formula & symmetry & case & functional & magnetic moment [μ_B/atom] \\
\hline
Fe2Ni & P-3m1 & (10-11) surface, 9.9 Å film & PBE & 1.98 \\
MoNiSi & F$\bar{4}$3m & (1 1 0)-oriented surface, 9.9 Å film & PBE & 0.31 \\